crystal, case, theory, remark, ¹⁷O NMR quadrupolar coupling parameter C_Q [MHz]
amorphous InGaZnO4 with a low mass density of 5.24 g cm⁻³, "O atom (bonded to 3 In and 1 Zn; 3.35 Å from the defect) at interstitial H (charge +1; as a hydroxyl; nearest metals Zn at 2.4 Å, Zn at 2.5 Å, In at 2.7 Å, Ga at 3.5 Å and In at 3.6 Å)", LAK on r2SCAN geometries, such values missed their lab check; a learned potential made the glass, 2.22